DFT results

r2SCAN+rVV10 gives amorphous InGaZnSnOx (In:Ga:Zn:Sn = 46:24:20:10) (remark: a learned potential made the glass; this method failed its lab check; its conductivities tend to be low) a κAF at 600 K of 0.872 W/m-K.
r2SCAN+rVV10 gives amorphous H42C23N18Si17 at 2.080 g/cm³ (remark: a learned potential made the glass; this method failed its lab check; its conductivities tend to be low) a κAF at 600 K of 1.04 W/m-K.
r2SCAN+rVV10 gives amorphous Ti71Al20Nb9 oxide (remark: a learned potential made the glass; this method failed its lab check; its conductivities tend to be low) a κAF at 100 K of 0.522 W/m-K, a κAF at 150 K of 0.783 W/m-K, a κAF at 200 K of 0.977 W/m-K, a κAF at 250 K of 1.12 W/m-K, a κAF at 400 K of 1.35 W/m-K and a κAF at 500 K of 1.42 W/m-K.
r2SCAN+rVV10 gives amorphous Hf37La31Al25Zr7 oxide (remark: a learned potential made the glass; this method failed its lab check; its conductivities tend to be low) a κAF at 100 K of 0.380 W/m-K, a κAF at 150 K of 0.526 W/m-K, a κAF at 200 K of 0.636 W/m-K, a κAF at 250 K of 0.715 W/m-K, a κAF at 400 K of 0.842 W/m-K and a κAF at 500 K of 0.881 W/m-K.
r2SCAN+rVV10 predicts that amorphous NbHfTeOx (Nb:Hf:Te = 60:33:7) (remark: a learned potential made the glass; this method failed its lab check; its conductivities tend to be low) has a κAF at 100 K of 0.382 W/m-K, a κAF at 150 K of 0.521 W/m-K, a κAF at 200 K of 0.623 W/m-K, a κAF at 250 K of 0.698 W/m-K, a κAF at 400 K of 0.825 W/m-K and a κAF at 500 K of 0.868 W/m-K.
r2SCAN+rVV10 predicts that amorphous Ga–Ge–Si–S (20 at.% Ga, 14 at.% Ge, 16 at.% Si and 50 at.% S) (remark: a learned potential made the glass; this method failed its lab check; its conductivities tend to be low) has a κAF at 600 K of 0.281 W/m-K.
r2SCAN+rVV10 predicts that amorphous ZrTiLaOx (Zr:Ti:La = 50:42:8) (remark: a learned potential made the glass; this method failed its lab check; its conductivities tend to be low) has a κAF at 600 K of 1.21 W/m-K.
r2SCAN+rVV10 gives amorphous Ge–Se (43 at.% Ge and 57 at.% Se) (remark: a learned potential made the glass; this method failed its lab check; its conductivities tend to be low) a κAF at 100 K of 0.163 W/m-K, a κAF at 150 K of 0.175 W/m-K, a κAF at 200 K of 0.180 W/m-K, a κAF at 250 K of 0.183 W/m-K, a κAF at 400 K of 0.186 W/m-K and a κAF at 500 K of 0.187 W/m-K.
r2SCAN+rVV10 predicts that amorphous Zn46Ga35Sn19 oxide (remark: a learned potential made the glass; this method failed its lab check; its conductivities tend to be low) has a κAF at 600 K of 0.938 W/m-K.
r2SCAN+rVV10 predicts that amorphous C:H (39 at.% H, 1.654 g/cc) (remark: a learned potential made the glass; this method failed its lab check; its conductivities tend to be low) has a κAF at 600 K of 1.30 W/m-K.
r2SCAN+rVV10 gives amorphous SiBaMgOx (Si:Ba:Mg = 59:28:13) (remark: a learned potential made the glass; this method failed its lab check; its conductivities tend to be low) a κAF at 600 K of 0.690 W/m-K.
r2SCAN+rVV10 predicts that amorphous As–Se–S (39 at.% As, 21 at.% Se and 40 at.% S) (remark: a learned potential made the glass; this method failed its lab check; its conductivities tend to be low) has a κAF at 600 K of 0.166 W/m-K.
r2SCAN+rVV10 predicts that amorphous As–Te–Se (25 at.% As, 57 at.% Te and 18 at.% Se) (remark: a learned potential made the glass; this method failed its lab check; its conductivities tend to be low) has a κAF at 100 K of 0.124 W/m-K, a κAF at 150 K of 0.128 W/m-K, a κAF at 200 K of 0.130 W/m-K, a κAF at 250 K of 0.131 W/m-K, a κAF at 400 K of 0.131 W/m-K and a κAF at 500 K of 0.132 W/m-K.
r2SCAN+rVV10 predicts that amorphous Zn65W20Ga15 oxide (remark: a learned potential made the glass; this method failed its lab check; its conductivities tend to be low) has a κAF at 100 K of 0.384 W/m-K, a κAF at 150 K of 0.482 W/m-K, a κAF at 200 K of 0.545 W/m-K, a κAF at 250 K of 0.586 W/m-K, a κAF at 400 K of 0.652 W/m-K and a κAF at 500 K of 0.672 W/m-K.
r2SCAN+rVV10 gives amorphous Si69La25Zr6 oxide (remark: a learned potential made the glass; this method failed its lab check; its conductivities tend to be low) a κAF at 100 K of 0.365 W/m-K, a κAF at 150 K of 0.486 W/m-K, a κAF at 200 K of 0.571 W/m-K, a κAF at 250 K of 0.632 W/m-K, a κAF at 400 K of 0.742 W/m-K and a κAF at 500 K of 0.782 W/m-K.
r2SCAN+rVV10 gives amorphous As–Se (38 at.% As and 62 at.% Se) (remark: a learned potential made the glass; this method failed its lab check; its conductivities tend to be low) a κAF at 100 K of 0.138 W/m-K, a κAF at 150 K of 0.147 W/m-K, a κAF at 200 K of 0.151 W/m-K, a κAF at 250 K of 0.153 W/m-K, a κAF at 400 K of 0.156 W/m-K and a κAF at 500 K of 0.156 W/m-K.
r2SCAN+rVV10 predicts that amorphous InSnWOx (In:Sn:W = 70:18:12) (remark: a learned potential made the glass; this method failed its lab check; its conductivities tend to be low) has a κAF at 100 K of 0.426 W/m-K, a κAF at 150 K of 0.561 W/m-K, a κAF at 200 K of 0.654 W/m-K, a κAF at 250 K of 0.718 W/m-K, a κAF at 400 K of 0.817 W/m-K and a κAF at 500 K of 0.846 W/m-K.
r2SCAN+rVV10 predicts that amorphous Si0.054B0.652N0.293:H (8 at.% H, 2.475 g/cc) (remark: a learned potential made the glass; this method failed its lab check; its conductivities tend to be low) has a κAF at 100 K of 0.438 W/m-K, a κAF at 150 K of 0.744 W/m-K, a κAF at 200 K of 1.02 W/m-K, a κAF at 250 K of 1.24 W/m-K, a κAF at 400 K of 1.68 W/m-K and a κAF at 500 K of 1.84 W/m-K.
r2SCAN+rVV10 predicts that amorphous GaSnZnOx (Ga:Sn:Zn = 39:39:22) (remark: a learned potential made the glass; this method failed its lab check; its conductivities tend to be low) has a κAF at 600 K of 0.952 W/m-K.
r2SCAN+rVV10 gives amorphous Ge–Sb–Se–S (30 at.% Ge, 21 at.% Sb, 26 at.% Se and 23 at.% S) (remark: a learned potential made the glass; this method failed its lab check; its conductivities tend to be low) a κAF at 600 K of 0.180 W/m-K.
r2SCAN+rVV10 predicts that amorphous W-doped In2O3 (20 cation % W) (remark: a learned potential made the glass; this method failed its lab check; its conductivities tend to be low) has a κAF at 100 K of 0.387 W/m-K, a κAF at 150 K of 0.495 W/m-K, a κAF at 200 K of 0.569 W/m-K, a κAF at 250 K of 0.619 W/m-K, a κAF at 400 K of 0.698 W/m-K and a κAF at 500 K of 0.722 W/m-K.
r2SCAN+rVV10 gives amorphous Ge–Te–Se (27 at.% Ge, 23 at.% Te and 50 at.% Se) (remark: a learned potential made the glass; this method failed its lab check; its conductivities tend to be low) a κAF at 600 K of 0.132 W/m-K.
r2SCAN+rVV10 predicts that amorphous B–N (74 at.% B and 26 at.% N, 2.911 g/cc) (remark: a learned potential made the glass; this method failed its lab check; its conductivities tend to be low) has a κAF at 600 K of 2.92 W/m-K.
r2SCAN+rVV10 gives amorphous tantalum aluminum oxide (Al/(Ta+Al) = 0.05) (remark: a learned potential made the glass; this method failed its lab check; its conductivities tend to be low) a κAF at 600 K of 0.803 W/m-K.
r2SCAN+rVV10 predicts that amorphous Ge32S38Te18Se12 (remark: a learned potential made the glass; this method failed its lab check; its conductivities tend to be low) has a κAF at 600 K of 0.154 W/m-K.
r2SCAN+rVV10 gives amorphous P–Se–S (5 at.% P, 51 at.% Se and 44 at.% S) (remark: a learned potential made the glass; this method failed its lab check; its conductivities tend to be low) a κAF at 600 K of 0.128 W/m-K.
r2SCAN+rVV10 gives amorphous Si0.659N0.341:H (12 at.% H, 2.165 g/cc) (remark: a learned potential made the glass; this method failed its lab check; its conductivities tend to be low) a κAF at 100 K of 0.370 W/m-K, a κAF at 150 K of 0.519 W/m-K, a κAF at 200 K of 0.614 W/m-K, a κAF at 250 K of 0.676 W/m-K, a κAF at 400 K of 0.769 W/m-K and a κAF at 500 K of 0.798 W/m-K.
r2SCAN+rVV10 gives amorphous Ge–Se (7 at.% Ge and 93 at.% Se) (remark: a learned potential made the glass; this method failed its lab check; its conductivities tend to be low) a κAF at 100 K of 0.123 W/m-K, a κAF at 150 K of 0.128 W/m-K, a κAF at 200 K of 0.131 W/m-K, a κAF at 250 K of 0.132 W/m-K, a κAF at 400 K of 0.134 W/m-K and a κAF at 500 K of 0.134 W/m-K.
r2SCAN+rVV10 predicts that amorphous HfSiAlOx (Hf:Si:Al = 51:38:11) (remark: a learned potential made the glass; this method failed its lab check; its conductivities tend to be low) has a κAF at 600 K of 0.816 W/m-K.
r2SCAN+rVV10 gives amorphous AlKSiSrOx (Al:K:Si:Sr = 54:25:16:5) (remark: a learned potential made the glass; this method failed its lab check; its conductivities tend to be low) a κAF at 600 K of 0.887 W/m-K.
r2SCAN+rVV10 predicts that amorphous SiTiLiOx (Si:Ti:Li = 67:20:13) (remark: a learned potential made the glass; this method failed its lab check; its conductivities tend to be low) has a κAF at 100 K of 0.457 W/m-K, a κAF at 150 K of 0.629 W/m-K, a κAF at 200 K of 0.748 W/m-K, a κAF at 250 K of 0.834 W/m-K, a κAF at 400 K of 0.986 W/m-K and a κAF at 500 K of 1.04 W/m-K.
r2SCAN+rVV10 predicts that amorphous Ag–Ge–Te–S (5 at.% Ag, 9 at.% Ge, 66 at.% Te and 20 at.% S) (remark: a learned potential made the glass; this method failed its lab check; its conductivities tend to be low) has a κAF at 100 K of 0.135 W/m-K, a κAF at 150 K of 0.141 W/m-K, a κAF at 200 K of 0.143 W/m-K, a κAF at 250 K of 0.144 W/m-K, a κAF at 400 K of 0.145 W/m-K and a κAF at 500 K of 0.145 W/m-K.